Simulation summary

With DD-PBE0 on HSE06 geometries, we obtain for a defect pair of interstitial oxygen and interstitial oxygen in α-quartz silicon(IV) oxide (charge 0, spin 1, about C1 symmetry, nucleus: O with 2 Si at 1.61 to 1.62 Å, 3.2 Å from the atom with the most spin) an isotropic ¹⁷O hyperfine coupling a of -1.17 MHz, an axial ¹⁷O hyperfine coupling b (A∥ = a + 2b) of -0.88 MHz, a quadrupole coupling eQVzz/h of ¹⁷O of -5.69 MHz and a net spin on the atom (in its Voronoi cell) of 0.006 electrons. Calculations on interstitial N next to interstitial N in monoclinic HfO2 [P21/c] (charge -1, spin 1/2, about Ci symmetry, nucleus: O with 3 Hf at 2.06 to 2.11 Å and 1 N at 2.34 Å, 2.34 Å from the atom with the most spin, mean of 2 alike) with PBEsol on HSE06 geometries yield an isotropic ¹⁷O hyperfine coupling a of -5.34 MHz, an axial ¹⁷O hyperfine coupling b (A∥ = a + 2b) of -4.52 MHz, a quadrupole coupling eQVzz/h of ¹⁷O of 1.91 MHz and a net spin on the atom (in its Voronoi cell) of 0.031 electrons.